Relaxed structures from a DFT study of these cases:
- a Si dangling bond (backed by three Si) with N in place of the Si near the interface of SiO2 on Si(001)
- a Si dangling bond (backed by three Si) near the interface of SiO2 on Si(001)

They can include metastable forms and reference structures, such as a clean host or a free molecule. Learned potentials proposed many of the starting structures, and made any amorphous part.

A periodic cell (H5NO86Si165, charge -2), relaxed in HSE06:
257
Lattice="12.1738 0 0 0 12.1738 0 -0.3008 0.1299 29.8115" pbc="T T T"
O 0.996 8.342 0.018
O 6.001 6.089 0.163
Si 9.394 11.259 0.2
O 3.706 1.41 0.306
Si 2.459 9.01 0.447
O 10.434 10.042 0.473
Si 9.578 3.284 0.557
Si 11.805 7.539 0.619
Si 2.13 1.087 0.652
Si 5.209 1.936 0.661
Si 4.505 5.584 0.682
Si 7.153 10.57 0.706
Si 7.513 6.55 0.763
O 9.988 0.247 1.128
N 0.711 4.229 1.321
Si 2.279 11.07 1.732
Si 6.125 0.13 1.917
Si 0.133 5.663 1.907
Si 3.533 7.387 1.861
Si 10.936 9.346 1.901
Si 1.149 2.784 2.012
Si 8.456 4.802 2.01
Si 7.246 8.567 1.966
Si 9.726 1.556 2.113
Si 4.859 3.751 2.094
Si 0.504 10.405 3.177
Si 4.191 11.593 3.152
Si 10.328 5.508 3.262
Si 1.769 6.704 3.287
Si 5.356 8.024 3.26
Si 9.08 9.091 3.341
Si 7.881 0.761 3.361
Si 11.615 1.892 3.4
Si 3.01 3.127 3.396
Si 6.677 4.313 3.428
Si 3.607 1.218 4.617
Si 1.162 8.585 4.58
Si 4.782 9.833 4.626
Si 8.471 11.01 4.617
Si 10.903 3.718 4.689
Si 2.414 4.957 4.724
Si 6.005 6.189 4.658
Si 9.715 7.289 4.684
Si -0.046 12.175 4.657
Si 7.232 2.491 4.779
Si 1.784 0.623 5.998
Si 5.389 1.836 6.045
Si 0.555 4.336 6.033
Si 7.854 6.745 6.021
Si 11.537 7.973 6.002
Si 2.965 9.196 5.987
Si 6.64 10.398 5.987
Si 10.286 11.597 6.009
Si 9.091 3.1 6.063
Si 4.224 5.563 6.064
Si 1.163 2.477 7.347
Si 9.691 1.254 7.38
Si 4.806 3.693 7.379
Si 8.452 4.921 7.4
Si -0.043 6.154 7.385
Si 3.592 7.387 7.391
Si 7.245 8.574 7.372
Si 10.893 9.779 7.378
Si 2.376 11 7.381
Si 6.029 12.2 7.389
Si 7.859 0.654 8.733
Si 11.516 1.877 8.725
Si 2.978 3.09 8.724
Si 10.295 5.537 8.734
Si 1.773 6.752 8.747
Si 9.067 9.168 8.749
Si 0.541 10.408 8.736
Si 4.196 11.596 8.742
Si 6.626 4.293 8.751
Si 5.429 7.962 8.751
Si -0.059 0.069 10.098
Si 3.584 1.266 10.085
Si 7.254 2.476 10.104
Si 10.916 3.707 10.093
Si 2.391 4.913 10.095
Si 6.009 6.113 10.12
Si 9.657 7.323 10.114
Si 1.134 8.57 10.084
Si 4.809 9.783 10.102
Si 8.461 11.011 10.093
Si 5.412 1.865 11.438
Si 11.491 7.941 11.445
Si 2.967 9.153 11.425
Si 6.629 10.416 11.45
Si 10.28 11.641 11.447
Si 1.762 0.674 11.465
Si 9.082 3.117 11.455
Si 0.586 4.289 11.457
Si 4.187 5.51 11.503
Si 7.836 6.694 11.493
Si 6.012 0.067 12.818
Si 9.692 1.311 12.812
Si 4.819 3.654 12.839
Si -0.022 6.113 12.793
Si 3.543 7.359 12.835
Si 7.203 8.564 12.77
Si 10.847 9.78 12.756
Si 2.349 10.974 12.751
Si 1.2 2.495 12.878
Si 8.46 4.876 12.906
Si 5.386 7.99 14.143
Si 9.001 9.214 14.102
Si 0.517 10.331 14.073
Si 4.153 11.57 14.115
Si 7.841 0.762 14.156
Si 11.51 1.913 14.2
Si 10.37 5.52 14.172
Si 1.748 6.705 14.232
Si 3.061 3.024 14.277
Si 6.589 4.236 14.269
Si 9.729 7.414 15.413
Si 8.381 11.076 15.428
Si -0.088 12.157 15.401
Si 5.986 6.177 15.473
Si 1.066 8.552 15.544
Si 4.785 9.796 15.525
Si 3.596 1.109 15.619
Si 10.932 3.721 15.627
Si 2.506 4.903 15.594
Si 7.151 2.401 15.745
Si 7.953 6.607 16.631
Si 10.298 11.435 16.706
Si 1.781 0.104 16.794
Si 2.849 9.362 16.799
Si 6.448 10.932 16.76
Si 8.893 3.57 16.874
Si 0.691 4.319 16.928
Si 11.264 8.46 16.866
Si 5.534 1.043 17
Si 4.315 5.584 16.998
O 8.304 5.082 17.112
O 10.755 9.956 17.241
O 2.339 10.827 17.307
O 0.405 5.756 17.635
H 4.802 4.364 17.706
H 10.062 0.14 17.882
O 7.856 7.639 17.893
O 3.097 8.433 18.142
O 1.26 0.749 18.199
O 1.062 3.329 18.175
O 6.881 10.16 18.159
O 9.22 3.122 18.418
O 11.349 7.835 18.374
Si 4.158 7.305 18.642
Si 11.7 6.345 18.849
Si 7.038 8.683 18.802
Si 1.575 2.075 19.047
O 10.358 5.476 19.004
O 5.554 8.067 18.961
Si 4.595 1.31 19.219
O 3.185 2.157 19.258
Si 9.653 4.154 19.597
O 4.309 11.996 19.84
O 3.72 6.726 20.119
O 5.615 2.092 20.206
O 0.384 6.343 20.196
O 7.843 8.826 20.192
O 0.757 1.975 20.442
O 8.385 4.635 20.444
O 10.739 3.406 20.491
H 2.119 10.989 20.629
O 6.055 5.707 20.808
O 7.974 1.428 21.116
H 2.373 7.949 21.083
Si 3.448 11.377 21.095
O 10.569 0.873 21.159
Si 11.514 2.197 21.193
O 8.735 11.124 21.157
Si 4.689 6.353 21.386
Si 6.528 2.002 21.536
Si 7.252 4.909 21.538
Si 8.111 9.684 21.537
Si 9.101 0.422 21.689
Si 0.501 6.963 21.679
O 1.686 8.055 21.745
O 4.184 10.09 21.737
O 6.713 3.497 22.114
O 11.287 7.676 22.063
O 3.328 0.342 22.238
O 5.047 7.69 22.202
O 3.965 5.244 22.302
O 6.698 9.815 22.291
O 9.147 8.995 22.541
Si 5.229 9.24 22.617
O 5.83 1.071 22.67
O 11.751 2.656 22.722
O 0.737 5.715 22.67
O 7.75 5.811 22.782
O 3.876 2.694 23.133
Si 4.302 1.147 23.239
O 9.92 4.535 23.226
O 9.021 0.51 23.299
Si 10.352 8.215 23.252
Si 3.835 4.235 23.564
Si 10.969 3.492 23.871
Si 8.912 5.613 23.895
O 9.713 6.996 24.108
O 2.404 4.473 24.245
Si 1.044 5.31 24.197
O 11.245 9.127 24.248
O 5.019 9.389 24.216
O 11.282 0.229 24.498
Si 9.825 0.905 24.641
O 4.192 0.511 24.723
O -0.129 4.327 24.737
O 4.992 4.516 24.657
O 10.079 2.495 24.768
O 1.668 12.003 25.009
O 1.155 6.646 25.071
O 4.785 7.033 25.184
O 8.332 5.072 25.286
Si 5.436 8.476 25.501
O 7.056 8.436 25.664
Si 0.194 12.155 25.658
Si 3.049 0.128 25.816
O 9.045 0.4 25.93
Si 4.894 5.581 25.881
Si 11.163 9.353 25.865
O 9.578 9.365 26.133
O 11.901 10.734 26.317
Si 1.131 7.367 26.522
O 2.264 8.521 26.539
O 0.275 1.308 26.614
O 11.875 8.121 26.642
O 3.601 5.197 26.738
Si 8.073 9.201 26.687
O 3.311 11.005 26.727
O 2.847 1.394 26.802
Si 7.713 5.021 26.785
O 6.225 5.653 26.768
O 7.462 10.687 26.841
O 4.808 8.981 26.902
O 7.458 3.503 27.241
Si 8.209 12.071 27.213
Si 3.318 9.492 27.292
Si 1.495 1.938 27.538
O 7.085 0.974 27.596
O 1.382 6.211 27.633
O 1.702 3.556 27.678
O 8.691 5.865 27.746
Si 2.459 4.997 27.869
O 8.178 8.419 28.081
Si 7.059 2.403 28.365
O 9.224 11.798 28.434
Si 8.763 7.089 28.846
O 3.016 9.434 28.872
O 1.185 1.242 28.953
O 5.584 2.533 29.036
H 6.112 10.478 29.246
O 3.233 5.198 29.264
O 10.313 7.368 29.299
O 8.13 2.462 29.526

A periodic cell (H5NO86Si165, charge +1, net moment 1 μB), relaxed in HSE06:
257
Lattice="12.1738 0 0 0 12.1738 0 -0.3008 0.1299 29.8115" pbc="T T T"
O 6.015 6.068 0.144
O 0.97 8.278 0.072
Si 9.459 11.175 0.152
O 3.836 1.528 0.272
Si 2.44 8.983 0.42
Si 2.245 1.123 0.551
Si 4.508 5.577 0.63
Si 11.751 7.538 0.633
O 10.491 10.023 0.599
Si 7.51 6.606 0.685
Si 7.18 10.55 0.651
Si 5.372 1.967 0.754
O 9.906 0.298 0.997
Si 9.957 3.371 1.104
N 11.761 3.881 1.3
Si 2.304 11.072 1.69
Si 3.503 7.343 1.836
Si 6.125 0.061 1.931
Si 0.842 2.666 1.899
Si 12 5.579 1.896
Si 7.223 8.57 1.96
Si 10.956 9.306 2.011
Si 4.808 3.773 2.099
Si 8.514 4.98 2.073
Si 9.728 1.356 2.231
Si 4.174 11.554 3.138
Si 1.704 6.531 3.182
Si 5.325 7.995 3.244
Si 0.552 10.369 3.19
Si 2.822 3.186 3.255
Si 7.824 0.698 3.418
Si 6.681 4.281 3.394
Si 9.046 9.064 3.376
Si 11.594 1.726 3.514
Si 10.264 5.579 3.476
Si 3.501 1.235 4.504
Si 1.138 8.472 4.519
Si 6.016 6.17 4.64
Si 4.753 9.797 4.626
Si 10.867 3.65 4.724
Si 2.357 4.913 4.736
Si 8.456 10.967 4.667
Si 7.209 2.478 4.783
Si 9.663 7.356 4.834
Si -0.022 12.048 4.754
Si 1.795 0.588 6.02
Si 5.303 1.84 5.975
Si 4.215 5.517 6.025
Si 11.55 7.972 6.043
Si 2.935 9.114 5.954
Si 6.597 10.369 5.998
Si 9.054 3.063 6.097
Si 0.519 4.287 6.058
Si 7.799 6.726 6.085
Si 10.262 11.547 6.059
Si 5.97 12.2 7.349
Si 9.665 1.218 7.406
Si 1.145 2.433 7.368
Si 4.771 3.663 7.369
Si 8.421 4.891 7.429
Si -0.072 6.121 7.399
Si 3.58 7.335 7.375
Si 7.203 8.564 7.41
Si 10.889 9.754 7.431
Si 2.369 10.935 7.367
Si 7.804 0.632 8.718
Si 11.492 1.849 8.741
Si 2.957 3.062 8.732
Si 1.763 6.71 8.74
Si 4.172 11.558 8.732
Si 6.591 4.257 8.754
Si 10.271 5.511 8.751
Si 5.392 7.93 8.765
Si 9.043 9.137 8.768
Si 0.538 10.394 8.756
Si -0.073 0.049 10.112
Si 3.56 1.23 10.081
Si 7.225 2.446 10.107
Si 10.895 3.682 10.103
Si 2.371 4.882 10.102
Si 5.982 6.081 10.123
Si 9.63 7.296 10.127
Si 1.126 8.537 10.075
Si 4.786 9.759 10.107
Si 8.427 10.993 10.084
Si 5.385 1.835 11.436
Si 11.478 7.917 11.441
Si 2.944 9.129 11.43
Si 10.248 11.625 11.438
Si 1.741 0.658 11.473
Si 9.057 3.092 11.454
Si 0.568 4.265 11.463
Si 4.169 5.481 11.508
Si 7.813 6.663 11.499
Si 6.606 10.39 11.451
Si 10.826 9.761 12.737
Si 2.327 10.954 12.749
Si 9.675 1.291 12.81
Si 4.8 3.627 12.839
Si -0.038 6.093 12.789
Si 3.528 7.334 12.831
Si 7.18 8.538 12.763
Si 5.994 12.217 12.815
Si 1.184 2.477 12.886
Si 8.438 4.849 12.906
Si 7.822 0.746 14.148
Si 5.368 7.969 14.148
Si 8.984 9.195 14.094
Si 0.487 10.318 14.072
Si 4.131 11.548 14.11
Si 11.489 1.899 14.199
Si 10.355 5.497 14.172
Si 1.734 6.683 14.234
Si 3.046 3.007 14.28
Si 6.574 4.213 14.27
Si 9.712 7.397 15.395
Si 8.363 11.059 15.41
Si -0.108 12.146 15.399
Si 5.969 6.155 15.47
Si 1.044 8.534 15.527
Si 4.767 9.779 15.515
Si 3.587 1.09 15.61
Si 10.921 3.705 15.63
Si 2.501 4.888 15.593
Si 7.137 2.382 15.741
Si 7.939 6.596 16.637
Si 10.273 11.426 16.704
Si 1.769 0.093 16.788
Si 2.826 9.343 16.798
Si 6.43 10.924 16.75
Si 8.878 3.553 16.875
Si 0.683 4.314 16.929
Si 11.24 8.447 16.865
Si 5.523 1.033 16.992
Si 4.307 5.568 17.006
O 8.289 5.068 17.09
O 10.734 9.944 17.217
O 2.317 10.809 17.286
O 0.401 5.762 17.609
H 4.793 4.336 17.693
H 10.028 0.127 17.879
O 7.845 7.632 17.887
O 3.076 8.409 18.127
O 6.877 10.156 18.137
O 1.263 0.752 18.183
O 1.057 3.327 18.169
O 9.197 3.106 18.413
O 11.32 7.82 18.362
Si 4.149 7.297 18.645
Si 11.692 6.331 18.837
Si 7.028 8.683 18.797
O 5.54 8.074 18.935
Si 1.582 2.074 19.039
O 10.362 5.443 18.968
Si 4.598 1.313 19.213
O 3.193 2.165 19.234
Si 9.652 4.135 19.59
O 4.305 11.999 19.819
O 3.72 6.727 20.121
O 5.639 2.091 20.177
O 0.377 6.342 20.178
O 7.829 8.845 20.182
O 0.77 1.96 20.431
O 8.395 4.643 20.435
O 10.742 3.38 20.468
H 2.109 11.015 20.623
O 6.074 5.75 20.798
O 8.008 1.472 21.122
H 2.388 7.983 21.07
Si 3.444 11.389 21.082
O 10.586 0.863 21.189
Si 11.531 2.188 21.185
O 8.705 11.151 21.166
Si 4.697 6.361 21.386
Si 6.547 2.024 21.515
Si 7.26 4.929 21.524
Si 8.102 9.698 21.532
Si 9.106 0.437 21.703
Si 0.517 6.977 21.654
O 1.675 8.096 21.702
O 4.182 10.099 21.713
O 6.698 3.524 22.091
O 11.301 7.664 22.07
O 3.347 0.361 22.222
O 5.021 7.697 22.217
O 3.995 5.229 22.292
O 6.696 9.803 22.303
O 9.161 9.01 22.511
O 5.853 1.088 22.645
O 0.804 5.726 22.634
Si 5.214 9.253 22.608
O 11.793 2.684 22.698
O 7.766 5.819 22.775
Si 4.333 1.149 23.222
O 3.887 2.693 23.183
O 9.975 4.587 23.187
Si 10.359 8.236 23.233
O 9.021 0.524 23.321
Si 3.869 4.244 23.569
Si 11.014 3.534 23.832
Si 8.949 5.638 23.863
O 9.711 7.035 24.111
Si 1.083 5.341 24.166
O 11.237 9.163 24.233
O 4.986 9.426 24.208
O 2.457 4.53 24.277
O 11.323 0.269 24.453
Si 9.874 0.956 24.615
O 5.041 4.54 24.65
O 4.255 0.471 24.697
O 10.115 2.545 24.731
O -0.085 4.356 24.712
O 1.151 6.69 25.033
O 1.712 12.022 24.97
O 4.869 7.069 25.198
O 8.396 5.071 25.264
Si 5.439 8.547 25.494
Si 0.234 12.179 25.604
O 7.055 8.593 25.683
Si 3.091 0.145 25.773
Si 11.168 9.402 25.841
Si 4.966 5.607 25.862
O 9.161 0.495 25.971
O 9.586 9.461 26.142
O -0.238 10.771 26.284
Si 1.124 7.413 26.471
O 2.249 8.575 26.493
O 0.322 1.336 26.569
O 11.866 8.161 26.631
O 2.913 1.461 26.712
Si 8.076 9.356 26.686
Si 7.802 5.074 26.758
O 3.681 5.248 26.754
O 6.293 5.637 26.763
O 3.293 11.065 26.77
O 4.791 9.029 26.901
O 7.508 10.864 26.895
O 7.652 3.586 27.348
Si 3.296 9.529 27.265
Si 8.445 12.127 27.291
Si 1.558 1.984 27.434
O 1.72 3.604 27.624
O 1.411 6.26 27.593
O 8.751 5.997 27.689
Si 2.484 5.044 27.802
O 7.618 1.111 28.041
O 8.165 8.564 28.094
O 9.492 11.578 28.398
Si 7.613 2.616 28.628
Si 8.743 7.206 28.778
O 1.309 1.285 28.874
O 2.972 9.411 28.852
H 6.092 10.456 29.224
O 3.186 5.187 29.263
O 10.273 7.439 29.314
O 6.206 2.655 29.482
O 8.951 3.04 29.472
